compound, symmetry, case, theory, remark, result
BaSrHfSnO6, F-43m, holes, HSE06 + SOC, -, thermoelectric power at 900 K and a carrier density of 1e+18 cm⁻³ 838 μV/K; thermoelectric power at 900 K and a carrier density of 1e+19 cm⁻³ 639 μV/K; thermoelectric power at 900 K and a carrier density of 1e+20 cm⁻³ 441 μV/K; thermoelectric power at 900 K and a carrier density of 1e+21 cm⁻³ 243 μV/K
iron chlorine boracite, "R3c, rhombohedral", T = 600 K, r2SCAN+U, -, median mean free path of heat carriers 46 nm; median group speed of heat-conducting phonon modes 4.3 km/s; κ-weighted median phonon relaxation time 8.0 ps
LuYO2(O2), "Cm, monoclinic", -, DFT-r2SCAN, signs depend on the cell's orientation, second-order nonlinear coefficient d11 -0.98 pm/V; second-order nonlinear coefficient d31 0.69 pm/V; second-order nonlinear coefficient d33 0.61 pm/V; second-order nonlinear coefficient d13 -0.30 pm/V; second-order nonlinear coefficient d32 0.08 pm/V; second-order nonlinear coefficient d12 0.06 pm/V
α-P3N5, C2/c, at 600 K, DFT-r2SCAN, -, κ_ph 4.7 W/m·K; lattice thermal conductivity κ_l in the absence of isotopic disorder 4.7 W/m·K; κ_L at 100 nm grain size 4.3 W/m·K; phonon thermal diffusivity D_ph 1.7 mm²/s; isochoric heat capacity Cv 2.69 MJ/(m³ K); heat-capacity-weighted anharmonic linewidth-to-frequency ratio in percent 3.7